Computed values

Compound; Symmetry; Functional; Formation enthalpy [eV/atom]
Y3Rh8B8; C222; DFT-PBE; -0.6